formula  space group  system  functional  remark  result
intermetallic TiAuZnGa  P-1  -  PET-OMAD-S (machine-learned potential)  -  Hill shear modulus 46.69 GPa; Hill Young's modulus E$_H$ 124.3 GPa; polycrystalline Poisson's ratio ν (Hill average) 0.332; longitudinal acoustic velocity (polycrystalline average) 4.249 km s⁻¹; polycrystalline shear wave velocity 2.133 km s⁻¹; θ$_D$ from the mean sound velocity 286.4 K
AlAsO$_4$  Cmmm  -  vdW-DF3-opt1  -  polycrystalline shear wave velocity 5.297 km s⁻¹; θ$_D$ from the mean sound velocity 833.6 K
BaRuIrO6  P312  -  BEEF-vdW  -  electronic density of states near the Fermi level (within about 0.4 eV) 0.442 states/eV per atom; spin polarisation near the Fermi level 15.41 %; largest local magnetic moment (spin contribution) 1.103 μ_B
BaCa$_3$Ag$_4$Se$_2$Te$_2$F$_4$  I4mm  -  HSE06  -  volume 20.9 Å³ per atom
zirconium nickel sulfide Zr$_2$NiS$_4$  Cm  neutral nickel-on-sulfur antisite (site 2 of 4), cell size N$_{atoms}$ = 35  HSE06  -  calculated max. energy gap near E$_F$ 0.911 eV; calculated occupied-unoccupied gap 0.911 eV
chromium arsenide CrAs$_2$  C2/m  (100) facet, slab thickness = 15.3 Å  PBEsol  -  net spin moment 0.13 μB per atom
GeAs$_2$  C2/m  -  OFR2  -  electronic density of states near the Fermi level (within about 0.4 eV) 0.424 states/eV per atom
(110)-oriented intermetallic Y$_3$Ru$_2$Zn surface  P4/mmm  slab thickness = 4.8 Å  r²SCAN  -  surface energy γ 1.33 J/m^2
Mo$_3$C$_2$Si  P6$_3$/mmc  substitutional rhenium impurity at the molybdenum site (6-fold site), sublattice concentration 1/24  PBEsol  -  electronic density of states near the Fermi level (within about 0.4 eV) 0.681 states/eV per atom
(11-20)-oriented TlO$_3$Cl surface  R3m  slab thickness = 8.9 Å  GAM  -  E$_{vac}$ − E$_{CBM}$ 2.45 eV
Cd2Zn3Se2Te3  Cm  -  PET-OMat-S (machine-learned potential)  -  bulk modulus B 43 GPa
tungsten arsenide W$_5$As$_4$  I4/m  (110) facet, slab thickness = 13.6 Å  rev-vdW-DF2  doubtful: it includes the strain energy of another functional's geometry  surface energy γ 1.20 J/m^2
In5GaAs2Sb4  Pm  P substituting for Sb (site 4 of 4), 1 in 8  PBEsol  -  electronic density of states near the Fermi level (within about 0.4 eV) 0.479 states/eV per atom
(11-20)-oriented intermetallic LaCo$_2$ surface  P6/mmm  slab thickness = 7.8 Å  AM05  doubtful: it includes the strain energy of another functional's geometry  surface energy γ 1.84 J/m^2
(100)-oriented ScCo$_2$BSi surface  I4mm  slab thickness = 5.4 Å  PBEsol  -  surface energy γ 2.75 J/m^2
Cs$_2$Cd$_2$OSe$_2$  C2/m  -  PBEsol  -  bulk modulus B 25 GPa